First-principles data

Calculations on IrCo2Ni [I4/mmm] with OFR2 yield a density of states N(E) averaged over approximately E_F ± 0.2 eV of 1.431 states/eV per atom and an average band velocity magnitude at E_F of 2.761 10⁵ m/s.

With DFT (PBEsol), we obtain for MnSiN2 [P63/mmc] (fixed MnCN2 cell) a density of states N(E) averaged over approximately E_F ± 0.2 eV of 0.291 states/eV per atom and a highest spin magnetic moment among all atomic sites of 2.733 μ_B.

With DFT (PBEsol), we obtain for Sc5Bi4S [I4/mmm] a density of states N(E) averaged over approximately E_F ± 0.2 eV of 0.318 states/eV per atom, a G_H of 35.66 GPa, a modulus of elasticity (Hill average) of 90.94 GPa, an elastic stiffness c11 of 107.5 GPa, an elastic stiffness c12 of 65.38 GPa and an elastic stiffness c13 of 26.73 GPa.

Calculations on ZrSnSSe3 [Cm] with rev-vdW-DF2 yield a density of states N(E) averaged over approximately E_F ± 0.2 eV of 0.256 states/eV per atom.

Calculations on Co2AgCuAl6 [P3m1] with SCAN yield a density of states N(E) averaged over approximately E_F ± 0.2 eV of 0.340 states/eV per atom.

Calculations on Fe4PdAl2 [R-3m] (external pressure of 2 GPa) with MS-B86bl yield a density of states N(E) averaged over approximately E_F ± 0.2 eV of 0.432 states/eV per atom, a spin polarisation in the vicinity of the Fermi level of 0.64 % and a highest spin magnetic moment among all atomic sites of 2.345 μ_B.

Calculations on delta-Al3Ni2 [P-3m1] with optB88-vdW+SOC yield a density of states N(E) averaged over approximately E_F ± 0.2 eV of 0.263 states/eV per atom.

Measurements on Ni3Co (Fm-3m) find an ordered moment of 1.9 μB (for Co, neutron diffraction). Calculations on Ni3Co [P63/mmc] with DFT (PBEsol) yield a density of states N(E) averaged over approximately E_F ± 0.2 eV of 1.534 states/eV per atom, a spin polarisation in the vicinity of the Fermi level of -79.31 %, a highest spin magnetic moment among all atomic sites of 1.723 μ_B, a magnetocrystalline anisotropy energy (positive for an easy axis) of 0.064 meV/atom, a MCA energy density (+ easy axis, − easy plane) of 0.979 MJ/m³ and an orbital magnetic moment of the most magnetic element of 0.082 μ_B.

With rev-vdW-DF2, we obtain for V2C [I4/mcm] a density of states N(E) averaged over approximately E_F ± 0.2 eV of 0.481 states/eV per atom.

With DFT (r2SCAN), we obtain for TaRuN [P4/nmm] a density of states N(E) averaged over approximately E_F ± 0.2 eV of 0.576 states/eV per atom.

Calculations on TiFe2Al [P4/mmm] (biaxial ε_∥ = -1.5%, (100) plane) with PBEsol+SOC yield a density of states N(E) averaged over approximately E_F ± 0.2 eV of 1.110 states/eV per atom, a highest spin magnetic moment among all atomic sites of 0.327 μ_B and a largest absolute orbital contribution to an atom's magnetic moment of 0.023 μ_B.

Calculations on AuAg2Sn4 [C2/m] (biaxial ε_∥ = +1.5%, (001) plane) with GAM yield a density of states N(E) averaged over approximately E_F ± 0.2 eV of 0.410 states/eV per atom.

Calculations on PbZrPI [R3m] with DFT (PBEsol) yield a density of states N(E) averaged over approximately E_F ± 0.2 eV of 0.612 states/eV per atom and an average band velocity magnitude at E_F of 2.286 10⁵ m/s.

Calculations on TaTi [P4/nmm] with SCAN yield a density of states N(E) averaged over approximately E_F ± 0.2 eV of 1.669 states/eV per atom and an average band velocity magnitude at E_F of 3.468 10⁵ m/s.

Calculations on MgIr2Sn2 [Pmmn] with DFT (PBEsol) yield a density of states N(E) averaged over approximately E_F ± 0.2 eV of 0.416 states/eV per atom.

With HSEsol, we obtain for RhCu2Al4 [Cmmm] a density of states N(E) averaged over approximately E_F ± 0.2 eV of 0.195 states/eV per atom.

Calculations on TiTaRu2Ga4 [P4mm] with hybrid DFT (HSE06) yield a density of states N(E) averaged over approximately E_F ± 0.2 eV of 0.529 states/eV per atom.

Calculations on Au2AgSn [R3m] (fixed Au2CuSn cell) with DFT (r2SCAN) yield a density of states N(E) averaged over approximately E_F ± 0.2 eV of 0.277 states/eV per atom and an average band velocity magnitude at E_F of 11.53 10⁵ m/s.

Calculations on AlW5 [C2/m] with HSE12s yield a density of states N(E) averaged over approximately E_F ± 0.2 eV of 0.438 states/eV per atom.

Calculations on AuCu4Ag2In2 [C2/m] with DFT-LDA yield a density of states N(E) averaged over approximately E_F ± 0.2 eV of 0.275 states/eV per atom.

Calculations on Mo3Au5 [Pmm2] with AM05 yield a density of states N(E) averaged over approximately E_F ± 0.2 eV of 0.494 states/eV per atom.

With LDA+SOC, we obtain for FeB2 [P6/mmm] a density of states N(E) averaged over approximately E_F ± 0.2 eV of 0.685 states/eV per atom, an average band velocity magnitude at E_F of 3.206 10⁵ m/s and a highest spin magnetic moment among all atomic sites of 0.531 μ_B.

Calculations on TaHf2S3Se3 [Cm] with mBEEF yield a density of states N(E) averaged over approximately E_F ± 0.2 eV of 0.319 states/eV per atom.

Calculations on Zr3Nb3Ge2Si [P-62m] with DFT (r2SCAN) yield a density of states N(E) averaged over approximately E_F ± 0.2 eV of 0.615 states/eV per atom.

Calculations on Mg4Pt2Ag [R-3m] with MN12-L yield a density of states N(E) averaged over approximately E_F ± 0.2 eV of 0.348 states/eV per atom.

Calculations on TaMoAsP [Imm2] (+1.5% uniaxial strain along [100]) with DFT-LDA yield a density of states N(E) averaged over approximately E_F ± 0.2 eV of 0.403 states/eV per atom and an average band velocity magnitude at E_F of 4.591 10⁵ m/s.

Calculations on SrAuNiBiSb [P4/nmm] with DFT (PBEsol) yield a density of states N(E) averaged over approximately E_F ± 0.2 eV of 0.369 states/eV per atom.

With mBEEF, we obtain for ordered Sc2Al0.5In0.5Si2 [P4/m] (sheared by +6.75% between the [110] and [001] axes) a density of states N(E) averaged over approximately E_F ± 0.2 eV of 0.333 states/eV per atom, a strain-induced change in total energy of 23.02 meV/atom and a tangential stress of 6.092 GPa.

With r2SCAN+D3(BJ), we obtain for PdAu2F5 [C2/m] (+1% uniaxial strain along [100]) (remark: doubtful) a density of states N(E) averaged over approximately E_F ± 0.2 eV of 0.277 states/eV per atom.

With HLE17, we obtain for Zr2Cu3AgSn4 [C222] a density of states N(E) averaged over approximately E_F ± 0.2 eV of 0.504 states/eV per atom.

With DFT (PBEsol), we obtain for Ta5Al [Cmmm] (+2.25% uniaxial strain along [010]) a density of states N(E) averaged over approximately E_F ± 0.2 eV of 0.951 states/eV per atom, a strain-induced change in total energy of 4.490 meV/atom and an axial stress under uniaxial loading (tensile positive) of 3.872 GPa.

Calculations on CrC [Cmcm] with DFT (PBEsol) yield a density of states N(E) averaged over approximately E_F ± 0.2 eV of 0.579 states/eV per atom and an average band velocity magnitude at E_F of 3.630 10⁵ m/s.